DFT results

HSE06 predicts that the (311) face of barium hexaboride in No. 221 (film thickness 3.8 Å) has an IP of 3.37 eV.

GGA-PBEsol predicts that the (110) face of NbRh4Al5 in No. 123 (film thickness 8.3 Å) has a surface energy of 2.09 J/m^2.

r²SCAN predicts that ScAg3AsPO8 in Cm (remark: doubtful) has a harmonic average of the effective mass of holes over crystal directions of 4.392 mₑ.

GGA-PBEsol predicts that a (110)-oriented slab of SrSiAs2 (thickness ≈ 10 Å, indices referred to the ordered cell, Bi substituted for the outermost As) has a conduction band minimum below the vacuum level of 3.50 eV.

LDA gives Ni_Ta^{×} in TaNiSi in No. 62 (24 atoms per supercell) a mean density of states in a window of roughly ±0.4 eV centred on EF of 0.558 states/eV per atom.

v2-sregTM gives a (001)-oriented slab of Sc6Ag5Sn (approximately 7 Å thick, {110} in cubic notation) a WF of 3.79 eV.

r²SCAN predicts that the (010) surface of NbCo in Pnma (4.0 Å film) has a mean density of states in a window of roughly ±0.2 eV centred on EF of 0.975 states/eV per atom.

TM gives Sn_V in body-centered cubic vanadium (1-in-32 replacement) a mean density of states in a window of roughly ±0.4 eV centred on EF of 1.487 states/eV per atom.

PET-OMat-S (machine-learned potential) gives Y2ScRh3 in No. 65 (remark: without LO-TO splitting) a top zone-centre optical mode of 228 1/cm.

sX-LDA predicts that fergusonite lutetium niobate in No. 15 has a calculated Eg of 5.14 eV.

PET-MAD-S 1.6 (machine-learned potential) gives Ba2N2Cl in C2/c a cell volume per atom of 24.1 Å³ per atom.

HSE12s gives Nb2WTiSi4 in No. 25 a mean density of states in a window of roughly ±0.4 eV centred on EF of 0.368 states/eV per atom.

HSE06 gives Rh_Cu in Cu2Al3 in No. 164 (1-in-18 replacement) a mean density of states in a window of roughly ±0.4 eV centred on EF of 0.203 states/eV per atom.

r²SCAN gives Si6C5Ge in No. 6 a mean density of states in a window of roughly ±0.4 eV centred on EF of 0.080 states/eV per atom.

LDA gives Ru4Rh3 in No. 176 a mean density of states in a window of roughly ±0.4 eV centred on EF of 1.048 states/eV per atom.

N12 predicts that Zr substituting for Nb in TaNb2W4Mo in Pmmm (1 in 8) has a mean density of states in a window of roughly ±0.4 eV centred on EF of 0.602 states/eV per atom.